When SrPtSb2O6 (R3) is calculated with DFT (LDA) (remark: doubtful: it includes the strain energy of another functional's geometry), the enthalpy of formation is -1.5 eV/atom.
We ran DFT (LDA) on BeSc2SiN4 (I-42m) (remark: doubtful: it includes the strain energy of another functional's geometry) and found that its enthalpy of formation is -1.5 eV/atom.
We ran MS-PBEl on VPtGe (P2_1/m) and found that its enthalpy of formation is -0.5 eV/atom.
When C34H24S2 (C2/c) is calculated with DFT (LDA) (remark: doubtful: it includes the strain energy of another functional's geometry), the enthalpy of formation is 0.0 eV/atom.